According to PBEsol, Al4P3As in Pm has an energy per atom referenced to the Amm2 atomic arrangement of -0.619 meV/atom.